- chalcopyrite ZnSiAs2 [I-42d], Ge substituting for Zn, 6.25% Ge: mBEEF net spin magnetic moment per cell 0.000 μB, maximum local spin moment 0.000 μB
- Na2H4NiSe2O10 [P-1], Nb-for-Se substitution, 1 in 4: r2SCAN+rVV10 net spin magnetic moment per cell 3 μB, maximum local spin moment 1.705 μB
- Cs2HfF4Cl2 [C2/m], S-for-Cl substitution, 1 in 8: r2SCAN+D3(BJ)-ATM (remark: doubtful: it relaxed to a cell whose proportions differ from the given one's by over 8%) net spin magnetic moment per cell 1 μB, maximum local spin moment 0.712 μB
- Ga4P3Sb [I-42m], neutral missing Sb atom, 32-atom cell: MS0 (remark: doubtful) net spin magnetic moment per cell 0.926 μB
- Mg3BN3 [P4/mmm], Re-for-Mg substitution (4-fold site), 1 in 24: DFT (LDA) (remark: doubtful: the moment doesn't fit the electron count, so bands are partly filled on this k-mesh) net spin magnetic moment per cell 1.222 μB, maximum local spin moment 0.800 μB
- BaAgF5 [P-1], O-for-F substitution (site 2 of 5), 1 in 20: r2SCAN+D3(BJ)-ATM net spin magnetic moment per cell 1 μB, maximum local spin moment 0.869 μB
- BaCrS2 [P4/nmm], Cs substituting for Ba, 1 in 8: mBEEF (remark: doubtful: the moment doesn't fit the electron count, so bands are partly filled on this k-mesh) net spin magnetic moment per cell 0.551 μB, maximum local spin moment 3.578 μB
- Y2ScInN4 [C2/m], neutral missing Sc atom (site 1 of 2), 32-atom cell: DFT-PBEsol net spin magnetic moment per cell 2.921 μB, maximum local spin moment 0.387 μB